First-principles data

## pristine copper (100) substrate, surface Cu atom (bonded to 8 Cu, and to O of the adsorbate; 0.1 Å above the adsorbate-free surface's top heavy atom; one of 2 alike) beside intact adsorbed H2O2, adsorbed at a surface density of 0.99 × 10¹⁴ per cm²
r²SCAN on r²SCAN+rVV10 geometries results
remark: at best metastable, as a reacted form is lower
Bader charge of Cu (ground state): 0.13 e
Bader charge of Cu (with the core hole, counting its charge): 0.61 e